| Formula | System | Method | Remark | Result |
|---|---|---|---|---|
| Zn-on-Hf substitutional defect near the amorphous HfO<sub>2</sub>/amorphous InGa<sub>3</sub>Zn<sub>2</sub>O<sub>8</sub> heterointerface | 1.0 Å into the amorphous HfO2 from interface 1, at a site bonded to 5 O | TASK | one site in one model; the glass itself may hold the carrier; involves a charge at which the stack's own anions bond to each other; not converged with the cell's size; the same calculation in HSE06 missed its lab check | thermodynamic charge-state transition energy (0/-2) measured from the valence band top of amorphous InGa<sub>3</sub>Zn<sub>2</sub>O<sub>8</sub> 0.99 eV |
| interstitial Ga near the interface of amorphous Al2O3 on amorphous InGa3Zn2O8 | 1.8 Å into the amorphous InGa3Zn2O8 from interface 1, bonded to 4 O at charge +3, bonded to 3 O + 1 Zn at charge +1 | HSE | one site in one model; one charge is only metastable; the glass itself may hold the carrier; includes a wider rearrangement of the stack; not converged with the cell's size; an unsure charge correction; its depth differs with its charge; this method missed its lab check | thermodynamic charge-state transition energy (+3/+2) measured from the valence band top of amorphous InGa<sub>3</sub>Zn<sub>2</sub>O<sub>8</sub> 3.42 eV; CTL (+3/+2) depth below the a-InGa<sub>3</sub>Zn<sub>2</sub>O<sub>8</sub> CBM -0.56 eV; thermodynamic charge-state transition energy (+3/+2) measured from the valence band top of amorphous Al<sub>2</sub>O<sub>3</sub> 3.17 eV; CTL (+3/+2) depth below the a-Al<sub>2</sub>O<sub>3</sub> CBM 2.27 eV |